DFT results

a-Si0.51La0.49O1.53N0.15 by HSE06 hybrid DFT (remark: a learned potential made the glass) => calculated bandgap with tail states 5.087 eV
amorphous Si–Mg–Sc–O–N (20.1 at.% Si, 11.3 at.% Mg, 8.9 at.% Sc, 49.6 at.% O and 10.2 at.% N) by HSE06 hybrid DFT (remark: a learned potential made the glass) => calculated bandgap with tail states 4.330 eV
a-Si0.5Mg0.4Ti0.1O1.12N0.32 by r2SCAN meta-GGA (remark: a learned potential made the glass) => calculated bandgap with tail states 2.483 eV
a-SiO2-Ta2O5-Sc2O3 (molar ratio 71.8:18.6:9.6) by HSE06 hybrid DFT (remark: a learned potential made the glass) => calculated bandgap with tail states 5.128 eV
amorphous Sr50Si30Al20 oxide by HSE06 hybrid DFT (remark: a learned potential made the glass) => calculated bandgap with tail states 5.056 eV
a-SiO2-Ta2O5-Al2O3 (molar ratio 66.7:18.7:14.7) by HSE06 hybrid DFT (remark: a learned potential made the glass) => calculated bandgap with tail states 4.891 eV
a-Al0.46Si0.4Ta0.14O1.5N0.22 by HSE06 hybrid DFT (remark: a learned potential made the glass) => calculated bandgap with tail states 4.287 eV
amorphous Ta2O5-doped SiO2 (4.2 mol% Ta2O5) by r2SCAN meta-GGA (remark: a learned potential made the glass) => calculated bandgap with tail states 4.842 eV
a-SiO2-Y2O3-Ta2O5 (molar ratio 76.5:16.7:6.8) by HSE06 hybrid DFT (remark: a learned potential made the glass) => calculated bandgap with tail states 5.312 eV
a-Si0.73Al0.22Ti0.05O1.28N0.4 by HSE06 hybrid DFT (remark: a learned potential made the glass) => calculated bandgap with tail states 3.675 eV
a-Si0.59Ta0.28Al0.13O1.41N0.44 by HSE06 hybrid DFT (remark: a learned potential made the glass) => calculated bandgap with tail states 3.578 eV
amorphous Al61Ta28Si11 oxide by HSE06 hybrid DFT (remark: a learned potential made the glass) => calculated bandgap with tail states 5.009 eV
a-SiO2-La2O3-TiO2 (molar ratio 69.9:20.5:9.6) by HSE06 hybrid DFT (remark: a learned potential made the glass) => calculated bandgap with tail states 5.101 eV
a-Si0.39Al0.32Sc0.21La0.08O1.43N0.18 by HSE06 hybrid DFT (remark: a learned potential made the glass) => calculated bandgap with tail states 4.747 eV
a-SiO2-Ta2O5-Sc2O3 (molar ratio 82.4:14.1:3.5) by HSE06 hybrid DFT (remark: a learned potential made the glass) => calculated bandgap with tail states 5.120 eV
amorphous Si91Y9 oxide by HSE06 hybrid DFT (remark: a learned potential made the glass) => calculated bandgap with tail states 6.129 eV